cubic GeSiO3 (Pm-3m, #221) by PBEsol -> heat of formation -1.85 eV atom⁻¹
Au2Ga2SeTe3 (Fmm2) by PBE -> heat of formation -0.03 eV atom⁻¹
hexagonal TiAs (P63/mmc, #194) by PBEsol -> heat of formation -0.89 eV atom⁻¹
nickeline (NiAs) by revPBE -> heat of formation -0.24 eV atom⁻¹; vs experimental value: formation enthalpy -72 kJ/mol (hexagonal, 298 K)